[r²SCAN on HSE06 geometries] m-HfO2, substitutional C impurity at the O site paired with a substitutional S impurity at the O site, charge -1, spin 1/2, on the O site with 4 Hf at a mean 2.20 Å and the O site with 3 Hf at a mean 2.08 Å, about C1 symmetry, nucleus: Hf with 6 O at 2.08 to 2.31 Å and 1 C at 2.17 Å, 2.17 Å from the atom with the most spin (remark: this charge is never the stable one; the isotropic part lacks core polarization): Hf-177 isotropic HFCC = 182 MHz, ¹⁷⁷Hf anisotropic hyperfine parameter b (A∥ = a + 2b) = 14.0 MHz